Simulation summary

[DFT-LDA] ordered In₀.₅Ga₀.₅N (P3m1, no. 156): unit-cell edge length a = 3.324 angstrom, lattice constant c = 5.460 angstrom
[DFT (PBE)] Li₂O₆OsPt (R3̄, no. 148), vanadium replacing Os, 1 in every 4 substituted: mean distance between the dopant and its 6 nearest neighbours = 1.888 angstrom, atomic volume change ΔΩ/Ω_0 = -1.378 %